Computed values

Compound, Space group, Functional, Result
Ti9Nb9Zn17Ga37, No. 71, r²SCAN, mean atomic volume 15 Å^3/atom
ScCo2Si, Fm-3m, r²SCAN, formation energy per atom -0.5 eV/atom